[r2SCAN] NbGaBa₂O₆ (#225), under biaxial strain of +3% in the (111) plane, other dimensions fixed: E_strain = 28.32 meV atom⁻¹, direction-averaged in-plane stress σip (positive for tension) = 10.73 GPa